DFT results

Q: What does HSE give for B on S's site in 2H-MoS2 (space group P63/mmc)?
A: The shortest B–Mo bond length, q = 0 is 2.08 Å and the B dopant offset from the lattice site at q = 0 is 0.62 Å.